Task: estimate the PBEsol result for MoRu4Co (space group R3).
Answer: formation energy 0.02 eV atom⁻¹